(1-ethyl-1,4-cyclohexadiene)(ethylbenzene)ruthenium adsorbed on amorphous Ta2O5 with 4.7 OH per nm² (1.27 nm² cell) was studied in r²SCAN+rVV10 (remark: one patch of a glass that a learned potential made; the slab has a lower form), where its nearest-neighbour distance from the molecule's Ru to surface H equals 2.61 Å, its Δd$_{max}$(Ru–C)/d$_0$ upon adsorption equals 5 % and its sum of the Bader net atomic charges over the adsorbed molecule equals 0.08 e.
Bis(2,4-dimethylpentadienyl)ruthenium adsorbed on β-Si$_3$N$_4$(0001) with 6.0 OH/nm² and 6.0 NH/nm² (1.50 nm² cell) was studied in r²SCAN+rVV10 (remark: the slab has a lower form), where its nearest-neighbour distance from the molecule's Ru to surface H equals 2.65 Å and its sum of the Bader net atomic charges over the adsorbed molecule equals 0.06 e.
Within r²SCAN+rVV10, bis(2,4-dimethylpentadienyl)ruthenium adsorbed on methylated a-SiO$_2$ (SiOCH model) with 2.8 Si-CH$_3$ and 1.4 OH per nm² (1.45 nm² cell) (remark: one patch of a glass that a learned potential made; the slab may have a lower form) is found to have a nearest-neighbour distance from the molecule's Ru to surface H of 2.69 Å and a sum of the Bader net atomic charges over the adsorbed molecule of 0.05 e.